Simulation summary

La3Ga3Ge (Imm2) by SevenNet-0 (machine-learned potential) -> K0 57 GPa
ReWMoTaSe8 (Pmm2) by r2SCAN+D3(BJ) (remark: doubtful: the cells may be in different spin or electronic states, so their differences needn't come from the stated change) -> K0 51 GPa
Pd2PtZr (Cmcm) by PET-MAD-S 1.6 (machine-learned potential) -> K0 164 GPa
Y5InAl4 (P4/mmm) by DFT-PBEsol -> K0 68 GPa
ordered Sr0.5Ca0.5InAlTe0.5Se3.5 (P1) by PET-MAD-S 1.6+D3(BJ) (machine-learned potential) -> K0 34 GPa
AlCaGeO4F (C2/c) by DFT-r2SCAN -> K0 124 GPa
Cr3V (Cmcm) by DFT-PBEsol -> K0 261 GPa
Zr3ScCo8Al4 (Pm-3m) by DFT-r2SCAN -> K0 149 GPa
ordered Ta0.5Nb0.5As0.25P1.75 (P1) by DFT-PBEsol -> K0 167 GPa
V4CoOs3 (Im-3m) by DFT (LDA) -> K0 306 GPa
Sc6Se5 (C2/m) by PET-OMat-S (machine-learned potential) -> K0 65 GPa
α-quartz SiO2 by MACE-MPA-0 (machine-learned potential) -> K0 35 GPa; vs measured: bulk modulus = 39 GPa (quartz, 298 K)
Fe3Ru6Ti2HfC3 (C2/m) by PET-OMat-S (machine-learned potential) -> K0 242 GPa
ordered CoAl1.5Ga0.5 (Pn-3m) by PET-OMat-S (machine-learned potential) -> K0 116 GPa
NiFe4Hf (F-43m) by DFT-PBEsol -> K0 191 GPa
ordered Al0.5Ga0.5NbO4 (P-1) by MACE-MPA-0 (machine-learned potential) -> K0 183 GPa
Cd4ZnSe3S2 (C2) by PET-OMat-S (machine-learned potential) -> K0 50 GPa
RhSr6Sb2 (P-62m) by PET-OMAD-S (machine-learned potential) -> K0 32 GPa
SnTe5 (P2/m) by PET-MAD-S 1.6 (machine-learned potential) -> K0 32 GPa
Ga6Au6Ni2Co (R3) by PET-OMat-S (machine-learned potential) -> K0 103 GPa
Mo4Nb (Fmmm) by DFT-PBEsol -> K0 258 GPa
Ru2RhCoAl4 (R3m) by DFT-PBEsol -> K0 211 GPa
WNbTa2C3 (R3m) by DFT-PBEsol -> K0 310 GPa
ZrICl (C2/m) by MACE-MPA-0+D3(BJ) (machine-learned potential) -> K0 31 GPa
Ga2AgNaSe4 (I-4) by DFT-r2SCAN -> K0 45 GPa
ordered FeAsTe0.25Se0.75 (P1) by PET-OMat-S (machine-learned potential) -> K0 133 GPa
ZnZr4Sb (P4/mcc) by DFT-PBEsol -> K0 113 GPa
Fe5TaTi4 (P4/mmm) by EAM (force field) -> K0 147 GPa
BiHfMg (I4/mmm) by HISS -> K0 68 GPa
B4PAsBiSb (Pm) by PET-OMAD-S (machine-learned potential) -> K0 115 GPa
GaAu5Sc6 (Cmmm) by MACE-MPA-0 (machine-learned potential) -> K0 83 GPa
MoY3C3 (Cmcm) by DFT-PBEsol -> K0 121 GPa